Formula & Space group & System & Method & Remark & Electron affinity [eV] \\
\hline
rhombohedral Pb4SnS5 & R-3m, No. 166 & (11-20)-oriented surface, slab thickness = 4.2 Å & r2SCAN meta-GGA & - & 3.0 \\
monoclinic ordered Hf0.8Zr0.2Se2 & C2/m, No. 12 & 2D sheet, 2L & DFT-LDA & - & 5.4 \\
tetragonal YBiV2O8 & I-4m2, No. 119 & (100)-oriented surface, slab thickness = 3.6 Å & r2SCAN meta-GGA & - & 3.7 \\
orthorhombic MgCdZnTe3 & Imm2, No. 44 & (010)-oriented surface, slab thickness = 6.7 Å & mTASK & - & 2.5 \\
monoclinic SrCO3 & P21/m, No. 11 & (010)-oriented surface, slab thickness = 7.6 Å & r2SCAN meta-GGA & - & 1.5 \\
trigonal SrMg2As2 & P-3m1, No. 164 & (10-11)-oriented surface, slab thickness = 10.1 Å & HISS & - & 2.0 \\
monoclinic Ga2AlP2Sb & Cm, No. 8 & (010)-oriented surface, slab thickness = 8.0 Å & r2SCAN meta-GGA & - & 4.1 \\
monoclinic Rb2AuCuTe2 & C2/m, No. 12 & (100)-oriented surface, slab thickness = 8.0 Å & MGGAC & - & 1.8 \\
tetragonal Li2SnF6 & P42/mnm, No. 136 & (001)-oriented surface, slab thickness = 4.6 Å & MS-PBEl & - & 2.5 \\
Zr2SSe3 & Pmn21 & sheet, 2 layers & HSE06+D3 & doubtful & 5.0 \\
Mg2CdO3 & Cc & (010) surface, 15.1 Å film & HLE17 & - & 4.0 \\
orthorhombic IrBiS & Pca21, No. 29 & (100)-oriented surface, slab thickness = 6.1 Å & GGA-PBEsol & - & 4.4 \\
trigonal RbCdIrCl6 & P312, No. 149 & (11-20)-oriented surface, slab thickness = 13.0 Å & GGA-PBEsol & - & 5.2 \\
Ca3N2 & P-3m1 & (11-20) surface, 9.6 Å film & TASK & - & 0.5 \\
monoclinic In2Ga2S3Se3 & C2, No. 5 & (100)-oriented surface, slab thickness = 19.0 Å & vdW-DF-cx & - & 5.5 \\
MgCu2SiSSe3 & Cm & (010) surface, 7.9 Å film & GGA-PBEsol & - & 3.9 \\
rhombohedral K4ZnSb2 & R-3m, No. 166 & (11-20)-oriented surface, slab thickness = 8.9 Å & GGA-PBEsol & - & 2.6 \\
monoclinic ordered PbS0.2Te0.8 & C2/m, No. 12 & (100)-oriented surface, slab thickness = 12.9 Å & DFT-LDA & - & 4.2 \\
hexagonal LiBa2AgP2 & P-6m2, No. 187 & (11-20)-oriented surface, slab thickness = 6.7 Å & r2SCAN meta-GGA & - & 2.0 \\
AcLaS4 & Cm & (010) surface, 10.3 Å film & HSE06 hybrid DFT & - & 2.4 \\
Ca2VO4 & - & (010) thin film, around 14 Å in thickness, indices relative to the ordered structure's axes & HSE12s & - & 1.1 \\
InSnSe3 & - & 2D sheet & DFT-LDA & - & 5.2 \\
Si2GeSn & Fmm2 & (010) surface, 14.5 Å film, hydrogen-capped & HSE06 hybrid DFT & - & 3.6 \\
trigonal Cs2ThI6 & P-3m1, No. 164 & (10-10)-oriented surface, slab thickness = 7.2 Å & GGA-PBEsol & - & 2.4 \\